DFT results

1. wurtzite CoO(0001) with 5.7 bridging OH per nm² (a model of cobalt's native oxide), carrying the product of MoO2Cl2 → MoO2Cl* + Cl*, H2 adsorbed, 1.40 nm² cell: optB88-vdW//r²SCAN+rVV10 (remark: not checked against measurements; this method nearly closes the oxide's gap) molecular adsorption energy (negative if bound) -0.08 eV
2. hydroxylated m-HfO$_2$(-111) (2.3 terminal OH/nm², 2.3 bridging OH/nm²), reaction Ru(tmm)(CO)3 → Ru(tmm)(CO)2* + CO (Ru(tmm)(CO)3 = tricarbonyl(trimethylenemethane)ruthenium) at a full inhibitor layer of (dimethylamino)trimethylsilane (bound by SiMe3(NMe2) + H* → SiC3H9* + C2H7N; 3.1 per nm²), less one molecule per cell,, 1.31 nm² cell, gas at 10 Pa: transition-state theory on HSE06-D3(BJ)//r²SCAN+rVV10 (remark: not checked against measurements; the reference layer relaxed to a lower form; with estimated vibrations) log10(net TOF / s⁻¹) at 150 °C, without competing reactions -24.8, log10(net TOF / s⁻¹) at 250 °C, without competing reactions -20.3, log10(net TOF / s⁻¹) at 350 °C, without competing reactions -17.1
3. amorphous SiO2 with 4.1 OH per nm², reaction O-H* + Cu(dmap)2 → O-Cu(dmap)* + Hdmap (Cu(dmap)2 = bis(1-dimethylamino-2-propoxo)copper) at a full inhibitor layer of (dimethylamino)trimethylsilane (bound by SiMe3(NMe2) + H* → SiC3H9* + C2H7N; 2.8 per nm²), 1.45 nm² cell: rev-vdW-DF2//r²SCAN+rVV10 (remark: not checked against measurements; one patch of a glass that a learned potential made; the slab has a lower form) ΔE$_{TS}$ (vs. separated reactants) 1.35 eV, reaction energy from the separated reactants to the adsorbed products 1.18 eV, reaction energy to the fully separated products, referenced to the separated reactants 1.35 eV
4. Cu2O(100) with 5.6 bridging OH per nm² (a model of copper's native oxide), carrying the product of O-H* + CoCp2 → O-Co(C5H5)* + CpH, H2 adsorbed, 1.43 nm² cell: r²SCAN+rVV10 (remark: a bond of the adsorbed molecule is much longer than in the gas; the precursor's own reaction is doubtful) supercell dipole moment change due to adsorption, positive when the positive end points to the vacuum 0.27 e Å, zero-point vibrational energy correction to E$_{ads}$ 0.15 eV, adsorption entropy ΔS$_{ads}$ at 250 °C and 1 bar, harmonic approximation -131 J/(mol K)
5. TiN (100), bare, reaction WCl5 → WCl4* + Cl* at a full inhibitor layer of aniline (bound by aniline → C6H6N* + ½ H2; 4.5 per nm²), 1.78 nm² cell, gas at 10 Pa: transition-state theory on r²SCAN+rVV10 (remark: not checked against measurements; from a constrained structure, not a true saddle; its electronic state is in doubt; the adsorbed precursor is ionized, so this holds only at about one per cell; the top may be a constrained point on the way into the layer; with estimated vibrations) activation energy of the reaction from the adsorbed state, from the local Arrhenius slope at 400 °C 1.57 eV, base-10 logarithm of the per-site forward rate in s⁻¹ at 400 °C, assuming no reverse reaction -7.5
6. bare Cu(111) surface, reaction [C5H7O2]* + Ru(chd)(CO)3 → [C5H7O2]Ru(chd)(CO)2* + CO (Ru(chd)(CO)3 = tricarbonyl(1,3-cyclohexadiene)ruthenium) at a full inhibitor layer of acetylacetone (enol) (bound by Hacac → C5H7O2* + ½ H2; 2.7 per nm²), less one molecule per cell,, 1.48 nm² cell: r²SCAN+rVV10 (remark: not checked against measurements; from a constrained structure, not a true saddle) ΔE$_{TS}$ (vs. separated reactants) -0.16 eV, energy barrier with respect to the adsorbed state 1.14 eV
7. amorphous Ta2O5 with 4.7 OH per nm², carrying the product of Ru(chd)(CO)3 → Ru(chd)(CO)2* + CO, reaction Ru(chd)(CO)2* + H2 → Ru(chd)(CO)(H2)* + CO, 1.27 nm² cell: optB88-vdW//r²SCAN+rVV10 (remark: not checked against measurements; one patch of a glass that a learned potential made; the precursor's own reaction is doubtful; the slab has a lower form) reaction energy from the separated reactants to the adsorbed products 1.10 eV, reaction energy to the fully separated products, referenced to the separated reactants 1.52 eV, ΔE$_{des}$ (gaseous product) 0.42 eV
8. bare Ru(0001) surface, bis(acetylacetonato)dicarbonylruthenium adsorbed on a full inhibitor layer of acetic acid (bound by AcOH → C2H3O2* + ½ H2; 7.6 per nm²), 1.57 nm² cell: r²SCAN+rVV10 (remark: not checked against measurements) molecular adsorption energy (negative if bound) -0.55 eV
9. OH-terminated amorphous Al$_2$O$_3$ (7.2 OH nm⁻²), reaction O-H* + MoO2Cl2 → O-MoO2Cl* + HCl at a full inhibitor layer of octylphosphonic acid (bound by OctPO3H2 → OctPO3H2*; 4.5 per nm²), 1.11 nm² cell: ωB97M-V//r²SCAN+rVV10 (remark: not checked against measurements; an unconfirmed saddle; one patch of a glass that a learned potential made; the reference layer relaxed to a lower form; the slab has a lower form) ΔE$_{TS}$ (vs. separated reactants) 1.52 eV, energy barrier with respect to the adsorbed state 1.98 eV
10. bare Mo(110) versus α-cristobalite SiO2(101) with 4.9 Si-H per nm², initial uptake of Mo(CO)6 with no inhibitor, precursor at 10 Pa: transition-state theory on r²SCAN+rVV10 (no better than guessing on published processes) (remark: this method missed its lab check on sticking probabilities; first steps on ideal surfaces, not a film's selectivity; this approach missed its lab check on selectivity; uptake on H-terminated cristobalite may be too low; uptake on Mo(110) may be too high) log10 of the uptake rate on Mo(110) over that on H-terminated cristobalite (150 °C) 18.2, log10 of the uptake rate on Mo(110) over that on H-terminated cristobalite (250 °C) 15.4, log10 of the uptake rate on Mo(110) over that on H-terminated cristobalite (350 °C) 13.4
11. amorphous WO3 with 4.1 OH per nm² (a model of tungsten's native oxide), carrying the product of O-H* + Ru(EtCp)(dmpd) → O-Ru(EtCp)* + Hdmpd, reaction Ru(EtCp)* + H2 → RuH* + EtCpH, 1.46 nm² cell: r²SCAN+rVV10 (remark: one patch of a glass that a learned potential made; the precursor's own reaction is doubtful) d$_{TS}$(H–C) of the bond formed in the reaction 1.10 Å, d$_{TS}$(Ru–H) of the bond formed in the reaction 1.55 Å, H-H separation in the transition state, bond broken in the reaction 2.64 Å, smallest of the 5 scissile ruthenium–carbon bond distances at the transition state 2.09 Å, longest ruthenium–carbon distance in the transition state among the 5 such bonds broken in the reaction 2.59 Å, lower bound for the imaginary normal-mode frequency of the first-order saddle point 134 1/cm
12. hydroxylated monoclinic ZrO2(-111), with 4.5 bridging OH per nm², carrying the product of O-H* + Ru(cymene)(chd) → O-Ru(cymene)(chd·H)*, reaction Ru(cymene)(chd·H)* + H2 → RuH(cymene)(chd·H)* + H* (with that H on an atom that held the fragment), 1.33 nm² cell, gas at 10 Pa: transition-state theory on HSE06-D3(BJ)//r²SCAN+rVV10 (remark: not checked against measurements; a lower path may exist; with estimated vibrations) activation energy of the reaction from the adsorbed state, from the local Arrhenius slope at 250 °C 0.71 eV, log10[k(250 °C)/s⁻¹] for the adsorbed precursor state reacting 5.8, log10(k_−1/s⁻¹) for the reverse step at 250 °C 5.5, base-10 logarithm of the per-site forward rate in s⁻¹ at 250 °C, assuming no reverse reaction -2.8